With r²SCAN+U, we obtain for Cu9 Fe3 Mg8 O27 Sb4 in P$\bar{6}$2m a bulk modulus of 138 GPa.
Calculations on magnesium sulfide (MgS) in P6$_{3}$/m with r2SCAN yield a shear modulus of 17 GPa and a Young's modulus of 45 GPa.
Calculations on the (01$\bar{1}$4) surface of Pt1 Sc3 Zn2 in P$\bar{3}$m1 with r2SCAN yield a work function of 3.53 eV.
With r2SCAN, we obtain for Fe4 N4 Na1 in P$\bar{3}$m1 a net moment of 0.00 μB/atom.
With r2SCAN, we obtain for Ga2 O2 Zn1 in P$\bar{1}$ a net moment of 0.00 μB/atom.
With r²SCAN+U, we obtain for Li5 Mn7 O16 in R3 a net moment of 0.61 μB/atom.
Calculations on Ge1 N3 Ta1 in Pnma with r2SCAN yield a net moment of 0.00 μB/atom.
Calculations on Ge2 Po5 Sb2 in P$\bar{3}$m1 with r²SCAN+D4 yield a volume of 32.0 Å³/atom.
With r2SCAN, we obtain for Zn3TeO6 in C2/c a density of 6.07 g/cm³ and a cohesive energy of 3.85 eV/atom.
With r²SCAN+rVV10, we obtain for Se5 Sn1 Zr2 in Cm a density of 5.30 g/cm³, an energy above competing phases of 59 meV/atom and a cohesive energy of 4.86 eV/atom.
Calculations on antifluorite dicalcium stannide with r2SCAN yield a net moment of 0.00 μB/atom.
With r2SCAN, we obtain for Cl1 Fe2 O10 P3 in C2 an energy of formation of -2.05 eV/atom.
With r2SCAN, we obtain for Cu4 Mg1 Y1 in Cmmm an energy of formation of -0.16 eV/atom.
With r2SCAN, we obtain for Mn2 Nb1 W1 in Fm$\bar{3}$m a volume of 13.7 Å³/atom.
Calculations on LiLuO2 in I41/amd (compare: structure) with RPBE yield a volume in RPBE of 12.60 Å³ per atom and a formation energy in RPBE of -2.760 eV per atom.
Calculations on Ba1 Cs1 F22 H6 N1 Si2 in P1 with r2SCAN yield an energy of formation of -2.33 eV/atom.